DFT results

When trigonal SnSi5 (space group P3m1, trigonal) (biaxially strained by +2.4% in the (0001) plane) is calculated with GFN1-xTB (tight binding) (remark: without LO-TO splitting), the highest zone-center phonon frequency is 457 cm-1. When trigonal Hf2ZrVSe8 (space group P-3m1, trigonal) is calculated with PBE+D3(BJ), the net magnetic moment is 0.09 μB/atom. When rhombohedral BaAl2SnO6 (space group R32, rhombohedral) is calculated with GGA-PBEsol (remark: doubtful: the gap is so narrow that the bands may be inverted), the mean electron effective mass is 0.18 m_e. When orthorhombic HfNbTi2O8 (space group Pmmm, orthorhombic) ((100) in-plane biaxial strain of +2%, no out-of-plane cell relaxation) is calculated with GGA-PBE, the largest spin moment on one atom is 0.211 μB, the energy relative to the unstrained cell is 11.64 meV/atom and the mean in-plane stress, positive in tension is 7.927 GPa.